First-principles data

Formula & Space group & Case & Functional & Vacuum work function [eV] \\
\hline
Sc4Ir2Cu (01-12) surface & R-3m & top layer half a layer of Cu, then 2 Sc & DFT (r2SCAN) & 3.12 \\